AuSnAs (R3m) by DFT-HSE06 → calculated VBM–CBM gap 1.3 eV
MgCd3Hg2Se2Te4 (P1) by r2SCAN+D3(BJ) → calculated VBM–CBM gap 0.8 eV